Tl$_{2}$VF$_{4}$ [I4/mmm], +1.6% biaxial strain in the (001) plane
functional: PBEsol
remark: without LO-TO splitting
highest phonon wavenumber at q = 0 (without LO–TO splitting): 421 cm⁻¹

ZrNi6Al [P4/mmm], at 8 GPa
functional: r2SCAN
remark: without LO-TO splitting
highest phonon wavenumber at q = 0 (without LO–TO splitting): 363 cm⁻¹

Sr2CaPbTe4 [P2/m]
functional: r2SCAN
remark: without LO-TO splitting
highest phonon wavenumber at q = 0 (without LO–TO splitting): 174 cm⁻¹

Ga$_{2}$HgS$_{2}$Se$_{2}$ [C2], at 1 GPa
functional: PBEsol
remark: without LO-TO splitting
highest phonon wavenumber at q = 0 (without LO–TO splitting): 347 cm⁻¹